Calculated properties

| Compound | Symmetry | Method | Density [g/cm³] | Energy above competing phases [meV/atom] | Cohesive energy [eV/atom] |
|---|---|---|---|---|---|
| AgNO3·H2O | C2 | r²SCAN+rVV10 | 3.68 | 16 | 3.60 |